## bare θ-TaN(0001), ending in Ta, C atom (in C4H12NSi; bonded to 3 H and Si, and to Ta of the surface) of reacted SiMe2(NMe2)2 (split into C4H12NSi (on Ta) and C2H6N (on Ta)), adsorbed at an areal density of 1.12/nm²
r2SCAN on r2SCAN+rVV10 geometries results
remark: the surface is metastable, as it has a lower form; other products may be lower
Bader effective charge of carbon in the ground state: -0.74 e
Bader charge of C with the core hole (hole charge included): -1.42 e
screening electrons gained by the adsorbate with the core hole (Bader count, which overstates charge transfer): 0.67

## holmium-doped HfO₂ in the polar Pca2_1 phase, Ho on 18.8% of cation sites with compensating V_O on 4.69% of O sites, σ = 0, single SQS configuration, Hf₂₆Ho₆O₆₁
r2SCAN+rVV10 results
remark: the polar phase is strongly distorted
volume/cation: 33.96 Å³
average polar distortion amplitude per anion, measured from the fluorite positions: 0.167 Å

## baddeleyite-type HfO₂, Sn-for-Hf substitution adjacent to a Mg-for-Hf substitution, charge -2, atom: O with 2 Hf at 2.09 to 2.21 Å, 1 Sn at 2.12 Å and 1 Mg at 2.28 Å, 2.1 Å from the defect
PBEsol ΔSCF on r2SCAN geometries results
remark: such values missed their lab check
O 1s core-level shift relative to the same site in the perfect crystal: -0.73 eV
O 1s BE shift referenced to the mean over O sites in the pristine host: -0.50 eV

## surface reaction SiH₄(ads) + Br(ads) → SiH₃(ads) + HBr(ads) on Si-terminated hexagonal MoSi₂(10-11)
harmonic transition-state theory on rev-vdW-DF2 results
remark: this method missed its lab check on barriers; the surface itself rearranges
log10 of the forward rate constant in s⁻¹ at 200 °C, per site at unit coverages: -5.7
log10 of the forward rate constant in s⁻¹ at 300 °C, per site at unit coverages: -2.6
log10 of the forward rate constant in s⁻¹ at 400 °C, per site at unit coverages: -0.5